Calculated properties

We ran PBEsol on K3H2Br (P-3m1, no. 164) and found that its average electron effective mass is 0.47 m_0.

When Au2CuPS4 (I-4, no. 82) is calculated with optB88-vdW (remark: doubtful: the gap is so narrow that the bands may be inverted), the average electron effective mass is 0.09 m_0.

We ran r2SCAN+SOC on Li2RaSiSe4 (I-42m, no. 121) and found that its average electron effective mass is 0.42 m_0.

When ordered ScOI0.5Br0.5 (C2/m, no. 12) is calculated with r2SCAN+D3(BJ)-ATM, the average electron effective mass is 2.14 m_0.

We ran r²SCAN on ordered AlP0.4As0.2Sb0.4 (R3m, no. 160) and found that its average electron effective mass is 0.36 m_0.

We ran vdW-DF2 on Y2ScNa3O6 (C2/m, no. 12) (remark: doubtful) and found that its average electron effective mass is 1.11 m_0.

We ran N12-SX on RbK3Na2As2 (P3m1) and found that its average electron effective mass is 0.13 m_0.

When Ta2Nb2Co4SiGe3 (I-42m) is calculated with PBEsol, the average electron effective mass is 0.26 m_0.

We ran TASK on InGa4AlP6 (P3m1) and found that its average electron effective mass is 0.22 m_0.

When Mg2PAt (I-42d, no. 122) is calculated with PBEsol, the average electron effective mass is 0.14 m_0.

We ran HSE06 on MnHfF6 (R-3, no. 148) and found that its average electron effective mass is 0.61 m_0.

We ran r2SCAN-L on SrPbSe2 (P4/mmm) and found that its average electron effective mass is 0.18 m_0.

We ran LDA on GaBP2 (P3m1, no. 156) and found that its average electron effective mass is 0.32 m_0.

We ran LDA on Cd3Hg2ZnS6 (P3m1, no. 156) (remark: doubtful: the gap is so narrow that the bands may be inverted) and found that its average electron effective mass is 0.05 m_0.

When InGaSe2I2 (Cm) is calculated with rVV10, the average electron effective mass is 0.17 m_0.

When Ag2InAlS2Se2 (C2) is calculated with r²SCAN, the average electron effective mass is 0.16 m_0.